Computed values

With r2SCAN+rVV10, we obtain for the reaction SbH3(g) → SbH2* + H* (dissociative adsorption; SbH2 goes to the In atom and H to the P atom) at the two atoms of one dimer (bare In and bare P) on clean InP(001)-2×4 with mixed dimers (2.77 nm² cell) (remark: this method missed its lab check on barriers) an activation energy from the adsorbed state of 0.74 eV, a TS energy relative to isolated reactants of 0.20 eV and a reverse barrier of 1.47 eV.

Calculations on the aqueous cleavage of the Si-Si bond of SiH(OH)2-SiH3 (a cluster model of silicon) by F⁻ with NH4⁺ (3 further explicit waters, etchant at 1 mol/L, its parts already together, associative path) with B3LYP-D4/C-PCM (remark: this method missed its lab check) yield a Gibbs free energy at 25 °C of the upper point relative to the lower point (points taken from the ωB97M-V barrier) of 66.6 kJ mol⁻¹.

With rev-vdW-DF2, we obtain for MoI<sub>4</sub> on Si-terminated Mo<sub>3</sub>Si(110) with 8.9 preadsorbed Si atoms per nm² (surface cell area 1.35 nm²) a net Bader charge of the adsorbate of -0.58 e, a ΔWF on adsorption of 0.19 eV and an ω<sub>max</sub> of the adsorbate (harmonic) of 223 1/cm.

With ωB97M-V/SMD//B3LYP-D4, we obtain for H<sub>3</sub>PO<sub>4</sub>-mediated Si–N bond cleavage in the Si(NH<sub>2</sub>)<sub>2</sub>(OH)-NHSiH<sub>3</sub> cluster model of SiN_x in water (extra explicit waters: 2, etchant: 1 M, mechanism: associative) (remark: this method missed its lab check) a Gibbs energy change ΔG for forming the prereaction complex from the separated reactants at 25 °C of -21.9 kJ mol⁻¹, a ΔG<sub>TS1</sub> referenced to the separate reactants (Si–O bond making and H transfer, T = 25 °C) of 6.5 kJ mol⁻¹, a relative free energy ΔG of the adduct IM1 at 25 °C (separated reactants taken as zero) of -62.9 kJ mol⁻¹, a Gibbs free energy of TS2 (Si–O bond formation) relative to the separated reactants at 25 °C of -27.4 kJ mol⁻¹, a ΔG of the second intermediate vs. separated reactants (adduct, 25 °C) of -41.5 kJ mol⁻¹ and a ΔG‡ of TS3 (step with 2 H transfers) with respect to the separated reactants at 25 °C of -16.8 kJ mol⁻¹.